Simulation summary

## iron-doped ZrO2 in the polar Pca2_1 phase, Fe on 12.5% of cation sites with compensating V_O on 3.12% of O sites, fully relaxed at zero stress, one Zr28Fe4O62 special quasirandom structure, uniform switching path that exchanges the polar and spacer layers
r2SCAN+rVV10 results
remark: this method missed its lab check; real films switch at far lower fields
intrinsic coercive field from max. dE/dP along the path, forward switching: 8.9 MV/cm
intrinsic E_c from the steepest slope of the path (backward): 5.0 MV/cm

## single H2O inserted as an intact molecule or an OH pair into a low-density (4.75 g/cm³) a-InGaZnO4 model, at a site beside a void where it rests at charge 0 as two hydroxyls, with O bonded to Zn at 2.01 Å, In at 2.29 Å, In at 2.30 Å, and O bonded to Ga at 1.91 Å, In at 2.35 Å
HISS results
remark: a learned potential made the glass; not checked against measurements, and a related check on crystals missed; one site in one model
reaction energy for dissociation of the molecule into two hydroxyls: -0.57 eV

## α-cristobalite SiO2(101) surface with a single-silanol density of 4.9 nm⁻², reaction O-Sn(NMe2)3* + O → O-Sn(NMe2)2(NMeCH2)* + OH (hydrogen abstraction by a radical; following O-H* + Sn(NMe2)4 → O-Sn(NMe2)3* + HNMe2; the grafted Sn is bonded to one O of the surface), 1.63 nm² surface cell
HSE06-D3(BJ)//r2SCAN+rVV10 results
remark: not checked against measurements; other bonds change too
energy of the separated products relative to the separated reactants: -0.76 eV

## rhombohedral dibismuth tritelluride, Cu-for-Bi substitution (CuBi), under the most favourable growth conditions for the dopant, Δμ_Cu = -0.14 eV and Δμ_Bi = -0.67 eV relative to the elemental phases
r2SCAN+rVV10 with HSE06 band edges + a hydrogenic model with r2SCAN's band mass results
remark: not checked against measurements
formation energy in the 0 charge state with the Fermi level at the valence band maximum: 1.41 eV
formation energy in the -1 charge state with the Fermi level at the valence band maximum: 1.41 eV

## clean Cu(111), surface Cu atom (bonded to 9 Cu, and to Al of the adsorbate; level with the adsorbate-free surface's top heavy atom; one of 3 alike) beside reacted Al2Cl6 (split into Al2Cl5 (on Cu) and Cl (on Cu)), surface coverage 1.14 nm⁻²
r2SCAN+rVV10 results
remark: other products may be lower
smallest bonded Cu–Cu distance: 2.48 Å
largest bonded Cu–Cu distance: 2.56 Å
d(Cu–Al_ads): 2.56 Å

## cubic zinc-blende GaN with 16.7% of the cations substituted by Zn and 8.33% by Ta, cell and ions relaxed to zero stress, single Ga36Zn8Ta4N48 SQS cell
PBEsol results
remark: not checked against measurements
lattice parameter a: 4.543 Å

## BaTiO3 in its perovskite form, (001) epitaxial film at a biaxial misfit strain of -3%, P4mm phase
DD-PBE0 on r2SCAN+rVV10 geometries results
remark: not checked against measurements
calculated energy gap: 3.4 eV

## gas-phase reaction Pt(acac)2 → Pt(acac) + acac, acac: acetylacetonate
PBE0-D3(BJ) results
remark: not checked against measurements
molar enthalpy of reaction at 298 K: 459.7 kJ/mol
reaction entropy at 298 K and 1 bar: 243 J/(mol K)

## O-site vacancy in the amorphous phase of Ga2O3, 180-atom cell, configuration 4
r2SCAN + transition-state theory results
remark: a learned potential made the glass; not checked against measurements; corrected for the glass's own relaxation; a lower path may be missing
diffusion activation energy of the defect (charge state +2, 100–400 °C): 1.52 eV
log10 of the frequency factor D_0 for diffusion in cm²/s, charge +2, 100–400 °C: -2.1

## P segregant at the coincidence interface between Cu(111) and β-Si3N4(0001), one impurity atom per 0.50 nm², near-coincidence match of 9:1 surface cells, in-plane rotation 0°, misfit accommodated by straining Si3N4 -0.3% and -0.3%
RPBE results
remark: the same calculation in r2SCAN missed its lab check; an idealized interface, with no sites tried inside the Si3N4; the conductor would break within itself first; the fracture surfaces are metastable; includes a transfer of charge that parted faces wouldn't have
Rice-Wang embrittlement energy per solute atom, signed negative for embrittlers and positive for cohesion enhancers, solute ending up on the Si3N4 fracture surface: 0.29 eV

## elementary step CH2C(O)CHCHCHCH* + * → CH2C(O)CHCCHCH* + H* on Rh(111)
harmonic transition-state theory on r2SCAN+rVV10//rev-vdW-DF2 results
remark: the same calculation in rev-vdW-DF2 missed its lab check on barriers; the slab's lower magnetic state isn't used
log10 of the forward rate coefficient in s⁻¹ at 200 °C: 10.2
log10 of the forward rate coefficient in s⁻¹ at 300 °C: 10.8
log10 of the forward rate coefficient in s⁻¹ at 400 °C: 11.1
log10 of the reverse rate constant in s⁻¹ at 300 °C, per site at unit coverages: 7.9

## bixbyite diindium trioxide (Ia-3), N–N complex (NO–NO), charge +3, spin 1/2, about C1 symmetry, nucleus: In with 5 O at 2.09 to 2.20 Å and 1 N at 2.45 Å, 3.25 Å from the atom with the most spin
HSE06 results
remark: the isotropic part lacks core polarization
isotropic part of the ¹¹⁵In hyperfine interaction: 151 MHz
b(¹¹⁵In) (A∥ = a + 2b): 17.0 MHz

## substitutional C at the Ru site 4.2 Å below the Al/Ru-terminated RuAl(110) surface, structural relaxation displaces carbon from the site
r2SCAN+rVV10 on rescaled rev-vdW-DF2 geometries results
remark: the same calculation in rev-vdW-DF2 missed its lab check on pure metals; the slab may have a lower magnetic state
ΔE_sub for C replacing Ru, with μ(C) = E(CH4, gas) − 2 E(H2, gas) and μ(Ru) = E(solid Ru) per atom: 4.34 eV

## single Re atom on freestanding pristine monolayer GaS
r2SCAN+rVV10 results
remark: this method missed its lab check
energy relative to bulk Re at its deepest site: 3.76 eV

## Ta5As4 (I4/m), r2SCAN structure
r2SCAN with spin–orbit coupling + Boltzmann transport with a constant mean free path results
remark: not checked against measurements
orbital magnetoresistance with the field perpendicular to the current (three-axis average, field × mean free path = 100 T nm): 2.2 %
orbital magnetoresistance with the field perpendicular to the current (three-axis average, field × mean free path = 1000 T nm): 56 %
three-axis-averaged longitudinal orbital magnetoresistance at Bλ = 100 T·nm: 1.4 %
three-axis-averaged longitudinal orbital magnetoresistance at Bλ = 1000 T·nm: 35 %

## the reaction CH3C(CH)C(CH2)CH3* + O* → CH3C(C)C(CH2)CH3* + OH* on Ru(10-15)
RPBE//rev-vdW-DF2 results
activation barrier with respect to the separately adsorbed reactants: 1.01 eV

## N_O defect in a-In-Zn-O (In/Zn = 1/3), averaged over sites
DD-PBE0 results
remark: a learned potential made the glass; not checked against measurements, and a related check on crystals missed; the sites that gave a value needn't be typical
reaction energy for filling the oxygen vacancy with ½N2 (charge state 0 → -1, Fermi level at the CBM, negative if favorable): 0.26 eV
reaction energy for filling the oxygen vacancy with ½N2 (charge state +2 → -1, Fermi level at the CBM, negative if favorable): 0.04 eV

## bare Mo(110), Ru atom (in O2Ru; bonded to 2 O, and to 4 Mo of the surface) of reacted RuO4 (split into ORu (on Mo) and 3 × O (on Mo)), coverage 0.89 per nm²
r2SCAN ΔSCF on r2SCAN+rVV10 geometries results
remark: its lab check passed, but had no case like this; its calibration, in a metal, may not carry over; other products may be lower; less sure for a transition metal in a compound
Ru 3d5/2 BE (vs. E_F, one-point calibration to experiment): 279.24 eV

## step in which adsorbed AlH3Cl and adsorbed Rh(CO)2 react to give adsorbed RhH(CO)2 and adsorbed AlH2Cl on Al/Rh-terminated RhAl(110)
harmonic transition-state theory on RPBE//rev-vdW-DF2 results
remark: the saddle has no imaginary mode on a rigid slab
log10 of the forward rate constant in site⁻¹ s⁻¹ at 200 °C and unit coverages: 3.6
log10 of the forward rate constant in site⁻¹ s⁻¹ at 300 °C and unit coverages: 5.2
log10 of the forward rate constant in site⁻¹ s⁻¹ at 400 °C and unit coverages: 6.4
log10 of the reverse rate constant in s⁻¹ at 300 °C, per site at unit coverages: 1.4

## substrate-free HfO2 film with a thickness of 4 cation layers, cut parallel to the (111) plane of the polar Pca21 crystal, polar axis ∥ c, H2O adsorbed on both sides (4 per side per 45 Å² cell), the positive side losing 1 H⁺ per cell to the negative side
LDA on r2SCAN+rVV10 geometries results
remark: not checked against measurements
surface formation energy (mean of both faces, relative to the crystal and free H2O at 0 K): -0.7 J m⁻²
E − E_ref (ref.: bulk monoclinic P21/c with isolated H2O at 0 K): -211.8 meV per cation
bulk energy of the parent phase with respect to monoclinic P21/c bulk: 48.6 meV per cation
total adsorption energy E_ads of H2O per cell, referenced to the clean film (negative = exothermic): -13.319 eV

## metallic silver (Ag) (Fm-3m), Pt substituting for Ag at an intrinsic stacking fault (ISF) on (111), with respect to the same site in the bulk
r2SCAN (VASP) results
remark: not checked against measurements
relative energy of the site with local hexagonal stacking at a distance of 1.2 Å from the middle of the fault: 0.025 eV
site energy at 3.6 Å from the fault center (cubic stacking): 0.008 eV
site energy at 5.9 Å from the fault center (cubic stacking): -0.001 eV
site energy at 10.7 Å from the fault center (cubic stacking): -0.001 eV

## wurtzite beryllium monoxide (P6_3mc), Mo-for-Be substitution (MoBe)
DD-RSH-CAM results
nearest-neighbor Mo-O distance (charge state +1): 1.95 Å
Δr(Mo) from the lattice site, q = +1: 0.29 Å
nearest-neighbor Mo-O distance (charge state 0): 2.04 Å
Δr(Mo) from the lattice site, q = 0: 0.20 Å
nearest-neighbor Mo-O distance (charge state -1): 2.08 Å
Δr(Mo) from the lattice site, q = -1: 0.08 Å

## solid Al2Cu2(OtBu)8, molecular crystal, space group P-1, 1 formula unit per primitive cell
PBE0-D4//rev-vdW-DF2 results
remark: the same calculation in rev-vdW-DF2 missed its lab check on differences between like compounds; the crystal's bond lengths may be wrong, to judge by measurements
sublimation energy excluding zero-point and thermal contributions: 139.3 kJ/mol
Δ_subH at 298 K (approximated by static Δ_subE − 2RT): 134.3 kJ/mol
change in D4 dispersion energy on sublimation (static, gas minus crystal): 176.8 kJ/mol

## a-InGaZnO (In:Ga:Zn = 2:1:2), Ga atom (bonded to 4 O; 3.60 Å from the defect) at an O vacancy holding one H (charge +1; as H on metal; the missing O was bonded to 1 In, 1 Ga and 1 Zn; nearest metals Ga at 1.6 Å, Zn at 2.0 Å, In at 2.4 Å, Zn at 3.5 Å and Zn at 3.7 Å)
HSE06 on r2SCAN geometries results
remark: such values missed their lab check; a learned potential made the glass
C_Q(⁷¹Ga): -7.6 MHz